Crystal & Theory & Result \\
\hline
platinum (111) held at 50 °C under a pressure of 100 Pa & RPBE & lowest second-layer exchange energy 0.00 eV; barrier for the reaction of OH with atomic hydrogen 0.24 eV \\
Pt/Pd(111) slab with an applied strain of +2% & RPBE & lowest second-layer exchange energy -0.08 eV; upward shift of OH from the scaling line 0.30 eV \\
Cu on Ir(111) at 100 Pa and 150 °C & our DFT code (PBE) & lowest second-layer exchange energy 0.74 eV; barrier for the reaction of atomic oxygen with atomic hydrogen 1.25 eV; log₁₀ of the cleaning time t$_{clean}$ in s 1.69 \\
Pt/Re(0001) under −2% strain at 25 °C and 1 Pa & our DFT code (PBE) & lowest second-layer exchange energy 0.02 eV; barrier for the reaction of atomic oxygen with atomic hydrogen 0.79 eV; barrier for the reaction of OH with atomic hydrogen 0.40 eV \\
Cu(111) surface under +2% strain at 400 °C and 100 Pa & VASP (RPBE) & lowest second-layer exchange energy 0.00 eV; barrier for the reaction of atomic oxygen with atomic hydrogen 1.05 eV; log₁₀ of the cleaning time t$_{clean}$ in s -1.49 \\
Cu3Rh/Rh(111) at −2% strain & RPBE & lowest second-layer exchange energy 0.33 eV; upward shift of OH from the scaling line -0.05 eV \\
Cu3Ga/Ir(111) at −1% strain, 300 °C, 10000 Pa & RPBE & lowest second-layer exchange energy 0.83 eV; barrier for the reaction of atomic oxygen with atomic hydrogen 1.15 eV \\
Ir(111)-supported Cu$_{3}$Pt at 25 °C under a pressure of 1000 Pa & RPBE & lowest second-layer exchange energy 0.92 eV; barrier for the reaction of atomic oxygen with atomic hydrogen 0.91 eV \\
Pt/Rh(111) under +1% strain at 25 °C and 10 Pa & RPBE & lowest second-layer exchange energy 0.43 eV; barrier for the reaction of atomic oxygen with atomic hydrogen 0.86 eV; barrier for the reaction of OH with atomic hydrogen 0.23 eV \\
Au3In/Au(111), 300 °C, 100 Pa & RPBE & lowest second-layer exchange energy 0.20 eV; barrier for the reaction of atomic oxygen with atomic hydrogen 0.59 eV; barrier for the reaction of OH with atomic hydrogen 0.26 eV \\
Pt/Ru(0001), 250 °C, 100 Pa & our DFT code (PBE) & lowest second-layer exchange energy 0.61 eV; barrier for the reaction of atomic oxygen with atomic hydrogen 0.67 eV; barrier for the reaction of OH with atomic hydrogen 0.28 eV; log₁₀ of the cleaning time t$_{clean}$ in s -4.76 \\
Rh overlayer on Ir(111) & VASP (RPBE) & lowest second-layer exchange energy -0.02 eV; upward shift of OH from the scaling line -0.07 eV; ORR overpotential η$_{ORR}$ 1.25 V \\
osmium (0001) held at 25 °C under a pressure of 100 Pa & our DFT code (PBE) & lowest second-layer exchange energy 0.00 eV; barrier for the reaction of atomic oxygen with atomic hydrogen 1.58 eV; barrier for the reaction of OH with atomic hydrogen 0.79 eV \\
Ru(0001)-supported Cu$_{3}$Pt with an applied strain of +0.8% at 90 °C & VASP (RPBE) & lowest second-layer exchange energy 1.15 eV; E$_{ads}$(CO) -1.49 eV; metal–CO stretching wavenumber at the top site 472 cm⁻¹; C-O stretch freq. (CO, top site) 2048 cm⁻¹ \\
Pt3Ga/Re/Ru(0001) at −1.7% strain, 250 °C & VASP (RPBE) & lowest second-layer exchange energy 1.59 eV; E$_{ads}$(CO) -0.748 eV; metal–CO stretching wavenumber at the top site 450 cm⁻¹; C-O stretch freq. (CO, top site) 2070 cm⁻¹ \\
Rh$_{3}$Au on Os(0001) at a strain of +0.7%, a temperature of 150 °C and a pressure of 10000 Pa & our DFT code (PBE) & lowest second-layer exchange energy 1.01 eV; barrier for the reaction of atomic oxygen with atomic hydrogen 1.21 eV; log₁₀ of the cleaning time t$_{clean}$ in s 0.16 \\